Computed values

- Si DB with N_2O backbonding near the Si4O5N2/Si(001) interface, 1.9 Å into the amorphous Si4O5N2 from interface 1, total charge 0, reaction: Si• + H2S → Si-SH + H: RPBE (remark: one path at one site in one model; no saddle lies above both ends; not checked against measurements) transition-state energy, E_TS, with the bare neutral dangling bond and H2S in the gas phase as the energy zero 1.18 eV